We ran r2SCAN on Tl substituting for Au at the Σ7 (321)[-111] symmetric tilt grain boundary in fcc Au (GB coverage: 1 Tl/(0.32 nm²), loading: tension along the GB normal, T: 0 K, lateral lattice: fixed, bicrystal: 44 sites, min. width: 5.1 Å, GB spacing: 12 Å) (remark: not checked against measurements) and found that its last normal stress before it first gives way is 4.4 GPa.
We ran RPBE on Hg substituting for Al at the Σ7 (321)[-111] symmetric tilt grain boundary in fcc Al (GB coverage: 1 Hg/(0.30 nm²), loading: tension along the GB normal, T: 0 K, lateral lattice: fixed, bicrystal: 52 sites, min. width: 4.9 Å, GB spacing: 14 Å) (remark: not checked against measurements) and found that its last normal stress before it first gives way is 2.8 GPa.